Calculated properties

| compound | space group | system | theory | remark | result |
|---|---|---|---|---|---|
| NiAl | Pm-3m | free-standing 0.74 nm thick (111) film, 9 atomic layers, both faces Al-terminated, with 7.1 N atoms/nm² adsorbed in an ordered layer on the top face, 300 K, current along [10-1] | PBEsol on rescaled r2SCAN geometries | not checked against measurements | ballistic conductance per width 5.59 G₀/nm; ballistic conductance per cross-sectional area 0.582 ×10¹⁵ S/m²; ratio to the bulk's ballistic conductance per area 0.565; ratio to the bulk's conductivity (at the same constant relaxation time) 0.315; ratio to the clean film's ballistic conductance (along the same crystal direction) 0.577 |
| AlPt | P2_13, No. 198 | isolated 1.71 nm thick (100) slab, slab of 14 atomic layers ending in Al/Pt on each side, both truncated 0.92 Å above the next Al/Pt plane, 300 K, current flow along the in-plane <100> axis of lower conductance | PBEsol on rescaled r2SCAN geometries | not checked against measurements | ballistic conductance per width 4.87 G₀/nm; ballistic conductance per cross-sectional area 0.222 ×10¹⁵ S/m²; ratio to the bulk's ballistic conductance per area 1.06; ratio to the bulk's conductivity (at the same constant relaxation time) 0.974 |
| TaP | I4_1md, No. 109 | isolated 0.43 nm thick (112) slab, 4-atomic-layer slab, asymmetrically terminated, topmost layer Ta, 300 K, J ∥ [11-1] | PBEsol on rescaled r2SCAN geometries | not checked against measurements; very sensitive to the Fermi level | ballistic conductance per width 0.389 G₀/nm; ballistic conductance per cross-sectional area 0.0698 ×10¹⁵ S/m²; ratio to the bulk's ballistic conductance per area 2.23; ratio to the bulk's conductivity (at the same constant relaxation time) 1.83 |
| Cu | Fm-3m, No. 225 | isolated 1.86 nm thick (111) slab, 9 atomic layers thick, top surface covered by an ordered hydrogen overlayer at 9 atoms nm⁻², T = 300 K, current ∥ [10-1] | PBEsol on rescaled r2SCAN geometries | not checked against measurements | ballistic conductance per width (Fermi level shifted by -0.2 eV) 19.9 G₀/nm; ballistic conductance per width (Fermi level shifted by -0.1 eV) 19.7 G₀/nm; ballistic conductance per width (Fermi level shifted by +0.1 eV) 19.3 G₀/nm; ballistic conductance per width (Fermi level shifted by +0.2 eV) 19.7 G₀/nm |
| WC | P-6m2, No. 187 | isolated 0.76 nm thick (10-10) slab, 6-atomic-layer slab, asymmetrically terminated, topmost layer C, 300 K, J ∥ [1-210] | PBEsol on rescaled r2SCAN geometries | not checked against measurements; a lower magnetic state may have been missed; functionals differ widely on its moments | ballistic conductance per width 11.6 G₀/nm; ballistic conductance per cross-sectional area 1.19 ×10¹⁵ S/m²; ratio to the bulk's ballistic conductance per area 3.91; ratio to the bulk's conductivity (at the same constant relaxation time) 3.40 |
| MoP | P-6m2 | free-standing 0.65 nm thick (11-20) film, 4 atomic layers, 300 K, current along [1-100] | PBEsol + non-self-consistent spin-orbit coupling on rescaled r2SCAN geometries | not checked against measurements | ballistic conductance per width 3.15 G₀/nm; ballistic conductance per cross-sectional area 0.380 ×10¹⁵ S/m²; ratio to the bulk's ballistic conductance per area 0.613; ratio to the bulk's conductivity (at the same constant relaxation time) 0.227 |
| Ir | Fm-3m, No. 225 | isolated 4 nm thick (111) slab, thickness 18 ML, temperature 300 K, current direction [10-1] | DFT (r2SCAN) | not checked against measurements; a lower magnetic state may have been missed | ballistic conductance per width (Fermi level shifted by -0.2 eV) 89.4 G₀/nm; ballistic conductance per width (Fermi level shifted by -0.1 eV) 89.7 G₀/nm; ballistic conductance per width (Fermi level shifted by +0.1 eV) 89.0 G₀/nm; ballistic conductance per width (Fermi level shifted by +0.2 eV) 89.7 G₀/nm |
| CoSi2 | Fm-3m, No. 225 | isolated 0.51 nm thick (111) slab, atomic layers: 5, termination: Si on both faces, as-cut spacing to next Si layer: 1.53 Å, temperature: 300 K, transport direction: [10-1] | PBEsol on rescaled r2SCAN geometries | not checked against measurements | ballistic conductance per width (Fermi level shifted by -0.2 eV) 7.30 G₀/nm; ballistic conductance per width (Fermi level shifted by -0.1 eV) 6.50 G₀/nm; ballistic conductance per width (Fermi level shifted by +0.1 eV) 6.09 G₀/nm; ballistic conductance per width (Fermi level shifted by +0.2 eV) 5.83 G₀/nm |
| AlRu | Pm-3m, No. 221 | isolated 2.95 nm thick (110) slab, 14 atomic layers thick, top surface covered by an ordered nitrogen overlayer at 7.9 atoms nm⁻², T = 300 K, current ∥ [1-10] | PBEsol on rescaled r2SCAN geometries | not checked against measurements; functionals differ widely on its moments | ballistic conductance per width 29.4 G₀/nm; ballistic conductance per cross-sectional area 0.774 ×10¹⁵ S/m²; ratio to the bulk's ballistic conductance per area 0.565; ratio to the bulk's conductivity (at the same constant relaxation time) 0.404; ratio to the clean film's ballistic conductance (along the same crystal direction) 0.833 |
| AlTi | P4/mmm, No. 123 | isolated 0.42 nm thick (110) slab, indices of the four-atom cell, 3 atomic layers, both faces Al-terminated, 300 K, current along [1-10] | RPBE on rescaled r2SCAN geometries | not checked against measurements | ballistic conductance per width 4.20 G₀/nm; ballistic conductance per cross-sectional area 0.764 ×10¹⁵ S/m²; ratio to the bulk's ballistic conductance per area 0.907; ratio to the bulk's conductivity (at the same constant relaxation time) 1.10 |
| Ru | P6_3/mmc, No. 194 | isolated 2.35 nm thick (10-10) slab, 20-atomic-layer slab, Ru termination on both sides, each cut 0.78 Å above the adjacent layer, 300 K, current ∥ [0001] | DFT (r2SCAN) | not checked against measurements; magnetic here, unlike the bulk, perhaps spuriously; functionals differ widely on its moments | ballistic conductance per width 33.1 G₀/nm; ballistic conductance per cross-sectional area 1.09 ×10¹⁵ S/m²; ratio to the bulk's ballistic conductance per area 0.652; ratio to the bulk's conductivity (at the same constant relaxation time) 0.432; share of the ballistic conductance in the better-conducting spin channel 50 % |
| Al2Cu | I4/mcm, No. 140 | isolated 1.84 nm thick (110) slab, atomic layers: 17, termination: Al on both faces, as-cut spacing to next Al layer: 1.35 Å, temperature: 300 K, transport direction: [1-1-1] | DFT (r2SCAN) | not checked against measurements | ballistic conductance per width (Fermi level shifted by -0.2 eV) 19.6 G₀/nm; ballistic conductance per width (Fermi level shifted by -0.1 eV) 18.7 G₀/nm; ballistic conductance per width (Fermi level shifted by +0.1 eV) 17.8 G₀/nm; ballistic conductance per width (Fermi level shifted by +0.2 eV) 17.1 G₀/nm |
| TiSi | Pnma, No. 62 | isolated 0.65 nm thick (100) slab, slab of 8 atomic planes cleaved to leave Ti 0.86 Å above the underlying Si plane on each face, conduction along [001] at 300 K | PBEsol on rescaled r2SCAN geometries | not checked against measurements; very sensitive to the Fermi level | ballistic conductance per width 0.822 G₀/nm; ballistic conductance per cross-sectional area 0.0983 ×10¹⁵ S/m²; ratio to the bulk's ballistic conductance per area 0.400; ratio to the bulk's conductivity (at the same constant relaxation time) 0.166 |
| ScAl3 | Pm-3m, No. 221 | isolated 1.89 nm thick (111) slab, 8 atomic layers thick, top surface covered by an ordered hydrogen overlayer at 3.5 atoms nm⁻², T = 300 K, current ∥ [10-1] | RPBE on rescaled r2SCAN geometries | not checked against measurements | ballistic conductance per width (Fermi level shifted by -0.2 eV) 9.88 G₀/nm; ballistic conductance per width (Fermi level shifted by -0.1 eV) 8.92 G₀/nm; ballistic conductance per width (Fermi level shifted by +0.1 eV) 8.88 G₀/nm; ballistic conductance per width (Fermi level shifted by +0.2 eV) 8.76 G₀/nm |
| MoSi2 | I4/mmm, No. 139 | isolated 0.45 nm thick (110) slab, thickness 2 ML, temperature 300 K, current direction [1-10] | RPBE on rescaled r2SCAN geometries | not checked against measurements | ballistic conductance per width (Fermi level shifted by -0.2 eV) 4.66 G₀/nm; ballistic conductance per width (Fermi level shifted by -0.1 eV) 4.82 G₀/nm; ballistic conductance per width (Fermi level shifted by +0.1 eV) 3.94 G₀/nm; ballistic conductance per width (Fermi level shifted by +0.2 eV) 3.80 G₀/nm |
| Nb | Im-3m | free-standing 1.83 nm thick (100) film, 11 atomic layers, 300 K, current along [001] | PBEsol + non-self-consistent spin-orbit coupling on rescaled r2SCAN geometries | not checked against measurements | ballistic conductance per width (Fermi level shifted by -0.2 eV) 36.6 G₀/nm; ballistic conductance per width (Fermi level shifted by -0.1 eV) 33.9 G₀/nm; ballistic conductance per width (Fermi level shifted by +0.1 eV) 24.6 G₀/nm; ballistic conductance per width (Fermi level shifted by +0.2 eV) 22.3 G₀/nm |
| Mo | Im-3m, No. 229 | isolated 1.1 nm thick (100) slab, 7 atomic layers thick, top surface covered by an ordered fluorine overlayer at 10.1 atoms nm⁻², T = 300 K, current ∥ [011] | PBEsol on rescaled r2SCAN geometries | not checked against measurements | ballistic conductance per width 12.3 G₀/nm; ballistic conductance per cross-sectional area 0.873 ×10¹⁵ S/m²; ratio to the bulk's ballistic conductance per area 0.707; ratio to the bulk's conductivity (at the same constant relaxation time) 0.354 |
| Al | Fm-3m, No. 225 | isolated 0.8 nm thick (100) slab, thickness 4 ML, temperature 300 K, current direction [001] | PBEsol on rescaled r2SCAN geometries | not checked against measurements | ballistic conductance per width (Fermi level shifted by -0.2 eV) 15.6 G₀/nm; ballistic conductance per width (Fermi level shifted by -0.1 eV) 16.2 G₀/nm; ballistic conductance per width (Fermi level shifted by +0.1 eV) 16.7 G₀/nm; ballistic conductance per width (Fermi level shifted by +0.2 eV) 16.9 G₀/nm |
| Au | Fm-3m, No. 225 | isolated 3.1 nm thick (111) slab, thickness 13 ML, temperature 300 K, current direction [1-21] | RPBE on rescaled r2SCAN geometries | not checked against measurements | ballistic conductance per width 32.7 G₀/nm; ballistic conductance per cross-sectional area 0.804 ×10¹⁵ S/m²; ratio to the bulk's ballistic conductance per area 0.962; ratio to the bulk's conductivity (at the same constant relaxation time) 0.952 |
| AlIr | Pm-3m, No. 221 | isolated 0.43 nm thick (111) slab, conduction along [1-21] at 300 K, 5 layers of atoms, each face ending in aluminum | DFT (r2SCAN) | not checked against measurements | ballistic conductance per width 4.19 G₀/nm; ballistic conductance per cross-sectional area 0.752 ×10¹⁵ S/m²; ratio to the bulk's ballistic conductance per area 2.43; ratio to the bulk's conductivity (at the same constant relaxation time) 1.59 |
| Ta | Im-3m, No. 229 | isolated 1.81 nm thick (111) slab, thickness 19 ML, temperature 300 K, current direction [1-21] | RPBE on rescaled r2SCAN geometries | not checked against measurements; functionals differ widely on its moments | ballistic conductance per width (Fermi level shifted by -0.2 eV) 18.2 G₀/nm; ballistic conductance per width (Fermi level shifted by -0.1 eV) 16.6 G₀/nm; ballistic conductance per width (Fermi level shifted by +0.1 eV) 14.9 G₀/nm; ballistic conductance per width (Fermi level shifted by +0.2 eV) 13.7 G₀/nm |
| ZrN | Fm-3m | free-standing 0.46 nm thick (100) film, 2 atomic layers, 300 K, current along [011] | RPBE on rescaled r2SCAN geometries | not checked against measurements | ballistic conductance per width (Fermi level shifted by -0.2 eV) 6.64 G₀/nm; ballistic conductance per width (Fermi level shifted by -0.1 eV) 7.31 G₀/nm; ballistic conductance per width (Fermi level shifted by +0.1 eV) 8.18 G₀/nm; ballistic conductance per width (Fermi level shifted by +0.2 eV) 8.56 G₀/nm |
| AlCo | Pm-3m, No. 221 | isolated 0.4 nm thick (110) slab, thickness 2 ML, temperature 300 K, current direction [001] | r2SCAN on rescaled PBEsol geometries | not checked against measurements; functionals differ widely on its moments | ballistic conductance per width (Fermi level shifted by -0.2 eV) 8.18 G₀/nm; ballistic conductance per width (Fermi level shifted by -0.1 eV) 8.02 G₀/nm; ballistic conductance per width (Fermi level shifted by +0.1 eV) 7.80 G₀/nm; ballistic conductance per width (Fermi level shifted by +0.2 eV) 7.30 G₀/nm |
| Rh | Fm-3m, No. 225 | isolated 0.95 nm thick (100) slab, thickness 5 ML, temperature 300 K, current direction [001] | RPBE on rescaled r2SCAN geometries | not checked against measurements | ballistic conductance per width (Fermi level shifted by -0.2 eV) 23.9 G₀/nm; ballistic conductance per width (Fermi level shifted by -0.1 eV) 23.3 G₀/nm; ballistic conductance per width (Fermi level shifted by +0.1 eV) 24.3 G₀/nm; ballistic conductance per width (Fermi level shifted by +0.2 eV) 23.9 G₀/nm |
| TiSi2 | Fddd | free-standing 0.43 nm thick (001) film, with a the shortest axis and c the longest, 2 atomic layers, 300 K, current along [1-10] | PBEsol on rescaled r2SCAN geometries | not checked against measurements | ballistic conductance per width 4.77 G₀/nm; ballistic conductance per cross-sectional area 0.870 ×10¹⁵ S/m²; ratio to the bulk's ballistic conductance per area 1.39; ratio to the bulk's conductivity (at the same constant relaxation time) 0.944 |
| IrSi | Pnma, No. 62 | isolated 0.63 nm thick (001) slab, slab of 8 atomic planes cleaved to leave Si 0.89 Å above the underlying Ir plane on each face, conduction along [010] at 300 K | PBEsol on rescaled r2SCAN geometries | not checked against measurements | ballistic conductance per width 3.68 G₀/nm; ballistic conductance per cross-sectional area 0.456 ×10¹⁵ S/m²; ratio to the bulk's ballistic conductance per area 0.658; ratio to the bulk's conductivity (at the same constant relaxation time) 0.522 |
| PtSi | Pnma, No. 62 | isolated 0.54 nm thick (010) slab, thickness 3 ML, temperature 300 K, current direction [001] | PBEsol + non-self-consistent spin-orbit coupling on rescaled r2SCAN geometries | not checked against measurements | ballistic conductance per width 2.99 G₀/nm; ballistic conductance per cross-sectional area 0.430 ×10¹⁵ S/m²; ratio to the bulk's ballistic conductance per area 1.10; ratio to the bulk's conductivity (at the same constant relaxation time) 0.637 |
| CoSi | P2_13, No. 198 | isolated 0.76 nm thick (111) slab, 12-atomic-layer slab, asymmetrically terminated, top ending in Co and truncated 0.71 Å above the next Si layer, 300 K, J ∥ [10-1] | DFT (r2SCAN) | not checked against measurements; magnetic here, unlike the bulk, perhaps spuriously; functionals differ widely on its moments | ballistic conductance per width 1.80 G₀/nm; ballistic conductance per cross-sectional area 0.183 ×10¹⁵ S/m²; ratio to the bulk's ballistic conductance per area 2.78; ratio to the bulk's conductivity (at the same constant relaxation time) 3.61; share of the ballistic conductance in the majority spin channel 59 % |
| AlMo3 | Pm-3n, No. 223 | isolated 0.19 nm thick (100) slab, 1 atomic layer, both faces Al/Mo-terminated, 300 K, current along the less conductive in-plane <100> axis | RPBE on rescaled r2SCAN geometries | not checked against measurements; functionals differ widely on its moments; very sensitive to the Fermi level | ballistic conductance per width 1.82 G₀/nm; ballistic conductance per cross-sectional area 0.754 ×10¹⁵ S/m²; ratio to the bulk's ballistic conductance per area 1.34; ratio to the bulk's conductivity (at the same constant relaxation time) 1.36; share of the ballistic conductance in the better-conducting spin channel 50 % |
| W | Im-3m | free-standing 0.67 nm thick (110) film, 3 atomic layers, with 7 H atoms/nm² adsorbed in an ordered layer on the top face, 300 K, current along [1-1-1] | PBEsol on rescaled r2SCAN geometries | not checked against measurements | ballistic conductance per width (Fermi level shifted by -0.2 eV) 11.5 G₀/nm; ballistic conductance per width (Fermi level shifted by -0.1 eV) 10.7 G₀/nm; ballistic conductance per width (Fermi level shifted by +0.1 eV) 10.9 G₀/nm; ballistic conductance per width (Fermi level shifted by +0.2 eV) 11.0 G₀/nm |